Simulation summary

Formula  Symmetry  Functional  Remark  Volume per atom [Å³/atom]
CrCdO6I  P312  PBEsol  not the ground state  12.1